First-principles data

With revPBE, we obtain for LiMnNbO$_4$ [Imma] (remark: not the ground state; doubtful) an enthalpy of formation of -2.15 eV atom⁻¹.
Calculations on ordered Cd$_{0.75}$Hg$_{0.25}$Se [Cmmm] with PET-OMat-S (machine-learned potential) yield an enthalpy of formation of -0.37 eV atom⁻¹.
Calculations on BaCoSnS$_4$ [I$\bar{4}$] with GGA-PBE yield an enthalpy of formation of -0.75 eV atom⁻¹.
Calculations on NbZrSnO$_6$ [P3m1] with MACE-MPA-0 (machine-learned potential) yield an enthalpy of formation of -2.52 eV atom⁻¹.
With GGA-PBEsol, we obtain for Ba$_2$ZrNbO$_6$ [P4/mmm] an enthalpy of formation of -3.15 eV atom⁻¹.
Calculations on NaScSi$_2$O$_6$ [C2/c] with SCAN (remark: doubtful: it includes the strain energy of another functional's geometry) yield an enthalpy of formation of -3.23 eV atom⁻¹.
With GGA-PBEsol, we obtain for Ru2Ni5Ge2Si2 [P3m1] an enthalpy of formation of -0.32 eV atom⁻¹.
Calculations on Ru2GeSi [P21] with GGA-PBE yield an enthalpy of formation of -0.43 eV atom⁻¹.